First-principles data

Q: What does r²SCAN, from the optical spectrum give for FeB-type TiSi (Pnma)?
A: The intraband plasma energy ħω_p is 2.52 eV.

Task: estimate the Boltzmann equation in r²SCAN result for CuPt-ordered GaAs0.5P0.5 (R3m).
Answer: proportion of κL due to wave-like phonon tunnelling at room temperature (Boltzmann equation, r2SCAN) 0.23 %, κL,max/κL,min at room temperature (r2SCAN, BTE) 1.10, lowest directional κL at room temperature (r2SCAN, phonon BTE) 39.32 W m⁻¹ K⁻¹, average frequency-normalised phonon linewidth at room temperature (Boltzmann transport, r2SCAN) 0.56 % and κl,avg (300 K, phonon BTE, r2SCAN) 42.07 W m⁻¹ K⁻¹
Experiment gives GaAs0.5P0.5 (alloy, F-43m) a thermal conductivity of 0.14 W/(cm K) (polycrystal, 273 K, Te-, Se- or Si-doped, n = 2-4e18 cm-3).

Task: estimate the r²SCAN+rVV10 result for As16Te3 (R-3m).
Answer: formation enthalpy 0.03 eV/atom

Q: What does HSE06 give for Bi2O2(SO4) (C2/c)?
A: The theoretical band gap is 4.04 eV.

Q: What does r2SCAN give for MgAg2In3 (P-4m2)?
A: The mean atomic volume is 23.4 Å^3/atom.

Q: What does r2SCAN give for tetragonal zircon bismuth vanadate?
A: The theoretical band gap is 2.87 eV.

Task: estimate the r2SCAN result for Y10Sn3Te3 (P-62m).
Answer: net magnetization 0.19 μB/atom

Task: estimate the r2SCAN result for Y3Pt2Ga9 (Immm).
Answer: volumetric mass density 8.33 g cm⁻³, energy relative to competing phases 10 meV/atom, energy of cohesion 4.28 eV/atom and DOS at EF 0.28 per eV per atom